DFT results

Calculations on monoclinic SnBaP2S6 in Pc with r²SCAN+rVV10 yield a density of 3.43 g/cm³ and a cohesive energy of 4.03 eV/atom.
Calculations on triclinic CaTa2B4O12 in P-1 with DFT (r2SCAN) yield a volume of 11.6 Å³ per atom.
Calculations on LiB2CN in Pbcm with r²SCAN+rVV10 yield a density of 2.13 g/cm³, an energy above competing phases of 51 meV/atom and a cohesive energy of 6.13 eV/atom.
Calculations on tetragonal AuSrO2 in P4/mmm with r²SCAN+rVV10 yield an energy of formation of -1.63 eV per atom.
With r²SCAN+rVV10, we obtain for tetragonal Be7PtIr4 in P4/mmm a volume of 10.4 Å³ per atom.
With DFT (r2SCAN), we obtain for cubic PtPdSc2 in Fm-3m a net moment of 0.00 μB per atom.
Calculations on rhombohedral Ag3Cs3Sb2 in R-3m (gap: HSE06, wavelength: 589, thickness: 500) with PBE with independent particles and HSE06's gap yield an electronic permittivity by independent particles of 7.41.
With DFT (r2SCAN), we obtain for orthorhombic AlRuGd in Cmcm a largest atomic moment of 7.21 μB, a magnetisation of 1.41 T and a size of the spin polarisation at Fermi level of 6 %.